{"compound": "CuNi", "space_group": "P-6m2, no. 187", "system": "(11-20) surface, 7.4 Å thick", "method": "DFT (LDA)", "density of states within about 0.2 eV of the Fermi level [states/eV per atom]": 1.254}
{"compound": "MgZnO2", "space_group": "R-3m", "system": "neutral Zn-on-Mg antisite, 28-atom cell", "method": "DFT-PBEsol", "mean outward shift of the defect site's first shell of neighbours [Å]": 0.025, "largest shift of a host atom [Å]": 0.025}
{"compound": "Ga4Te3SSe2", "space_group": "P1, no. 1", "method": "MACE-MPA-0 (machine-learned potential)", "shear modulus (Hill average) [GPa]": 17.10, "Young's modulus (Hill average) [GPa]": 42.25, "highest zone-centre vibration of the computed cell [cm⁻¹]": 283.5, "energy of mixing from Ga2S2Se and Ga2Te2Se in the Cc structure [meV/atom]": 15.91, "Poisson's ratio (Hill average)": 0.235, "longitudinal speed of sound in a polycrystal [km/s]": 3.204}
{"compound": "NbTaK2O6", "space_group": "P4/mmm, no. 123", "system": "neutral point defect V_K, 40 atoms/cell", "expt.": "undoped KTa0.5Nb0.5O3 (alloy): band gap = 3.6 eV", "method": "DFT-r2SCAN", "remark": "doubtful: the cell isn't fully relaxed", "theoretical widest gap near the Fermi level [eV]": 2.396, "theoretical gap between filled and empty levels [eV]": 0.000}
{"compound": "Pd6GeSi2", "space_group": "P-62m, no. 189", "system": "(10-10) surface, 11.3 Å thick", "method": "DFT-r2SCAN", "mean distance to the nearest neighbour [Å]": 2.408, "distance between the film's outermost nuclei [Å]": 9.737, "shortest distance between two atoms [Å]": 2.343}
{"compound": "PdNiGe2", "space_group": "Pmn21", "method": "PW91", "theoretical band gap [eV]": 0.00}
{"compound": "CuAu-ordered InAlAs2", "space_group": "P-4m2, no. 115", "method": "DFT-PBE", "density [g/cm³]": 4.596, "mean distance to the nearest neighbour [Å]": 2.541, "mean distance from In to its 4 nearest neighbours [Å]": 2.654, "mean distance from Al to its 4 nearest neighbours [Å]": 2.504}
{"compound": "SnSi3", "space_group": "R3m, no. 160", "system": "(11-20) surface, H-capped slab of thickness 12.2 Å", "method": "DFT-r2SCAN", "electron affinity [eV]": 3.56}